DFT results

crystal	system	method	remark	quadrupole coupling C_Q of ¹⁷O [MHz]
amorphous InGaZnO₄ generated with a cooling rate of 270 K/ps	O atom (bonded to 2 Ga and 2 Zn; 3.63 Å from the defect) at interstitial H (charge -1; as a hydroxyl; nearest metals Zn at 2.4 Å, Zn at 2.5 Å, In at 2.7 Å, In at 2.8 Å and Ga at 3.2 Å)	HSE06 on r2SCAN geometries	such values missed their lab check; a learned potential made the glass; metals trap two of the electrons, and in HSE06 such forms are almost never as stable as charge +1	-3.19